DFT results

With HSE06 hybrid DFT, we obtain for Sc$_{3}$Bi$_{2}$Se (scandium bismuth selenide) in C2/m, No. 12 a D(E) averaged from about 0.4 eV below to about 0.4 eV above E$_{F}$ of 0.349 states/eV per atom.

Calculations on Ba$_{8}$Pt$_{3}$S (barium platinum sulfide) in R-3m, No. 166 with PET-OMAD-S (machine-learned potential) yield a B$_{0}$ of 21 GPa.

Calculations on a neutral S vacancy (next to 2 La and 4 Y) in La$_{3}$Y$_{5}$S$_{8}$ (lanthanum yttrium sulfide) in R-3m, No. 166 (32-site supercell, all Δμ = 0 relative to the elemental phases) with HSE06 hybrid DFT (remark: doubtful: it includes the strain energy of another functional's geometry) yield a defect formation energy of 4.38 eV.

With sX-LDA, we obtain for a (0 0 1)-oriented zirconium(IV) fluoride surface in P2$_{1}$/c, No. 14 (slab thickness = 15.3 Å) a calculated lowest direct bandgap of 7.204 eV.

Calculations on ZnCdSn2O6 in R3 with HSE06@PBE yield a calculated energy gap of 2.62 eV.

Calculations on SrB$_{2}$NbO$_{6}$ in R-3, No. 148 with BEEF-vdW yield a D(E) averaged from about 0.4 eV below to about 0.4 eV above E$_{F}$ of 0.693 states/eV per atom.

Calculations on InGaAlAsSb$_{2}$ in P1, No. 1 with HSE06 hybrid DFT (remark: doubtful: it includes the strain energy of another functional's geometry) yield a ΔH$_{mix}$ relative to Ga$_{2}$AlAsSb$_{2}$ (Cm) and In$_{2}$AlAsSb$_{2}$ (Cm) of -4.735 meV per atom.

With r2SCAN meta-GGA, we obtain for a Pd atom occupying a W lattice site in D019 WIr$_{3}$ in P6$_{3}$/mmc, No. 194 (sublattice concentration 1/6) an energy of substitution of 1.97 eV.

Calculations on the Nb-Mo-Pt compound Nb$_{3}$Mo$_{3}$Pt$_{2}$ in R32, No. 155 with r2SCAN meta-GGA yield a ΔH$_{mix}$ relative to Mo$_{3}$Pt (Pm-3n) and Nb$_{3}$Pt (Pm-3n) of -18.84 meV per atom.

Calculations on a W atom occupying a Si lattice site in cubic monocalcium silicate perovskite in Pm-3m, No. 221 (sublattice concentration 1/8) with HSE06 hybrid DFT yield a calculated largest energy gap near the Fermi level of 2.685 eV, a calculated highest occupied to lowest unoccupied eigenvalue gap of 1.531 eV and a net spin magnetic moment per cell of 2 μ_B.

Calculations on the Au-Ga-Sn-Pb compound Au$_{5}$Ga$_{2}$SnPb in Cm, No. 8 with vdW-DF-cx (remark: doubtful: it includes the strain energy of another functional's geometry) yield a heat of formation of -0.14 eV per atom.

Calculations on a neutral F vacancy in potassium trifluorocuprate(II) in Pm-3m, No. 221 (40-site supercell, all Δμ = 0 relative to the elemental phases) with rMS-RPBEl (remark: doubtful: it includes the strain energy of another functional's geometry) yield a defect formation energy of 2.58 eV.

Calculations on Ti substituting for V (next to 3 Ge and 7 Si) in V2Mo2Ge3Si5 in Amm2 (1 in 6) with rev-vdW-DF2 yield a D(E) averaged from about 0.4 eV below to about 0.4 eV above E$_{F}$ of 0.360 states/eV per atom.

With r2SCANh, we obtain for silver zinc iodide in Pmn2$_{1}$, No. 31 a calculated largest energy gap near the Fermi level of 3.232 eV and a calculated highest occupied to lowest unoccupied eigenvalue gap of 3.232 eV.

With DFT (PBEsol), we obtain for Eu substituting for La in rhombohedral LaGaO3 in R-3c (12.5% Eu) a net spin magnetic moment per cell of 6 μ_B and a maximum local spin moment of 6.116 μ_B.

Calculations on a neutral In vacancy (site 1 of 4) in Ca-La-In compound CaLa$_{2}$In$_{9}$ in P4/mmm, No. 123 (simulation box of 24 atoms) with MS0 yield a D(E) averaged from about 0.4 eV below to about 0.4 eV above E$_{F}$ of 0.488 states/eV per atom.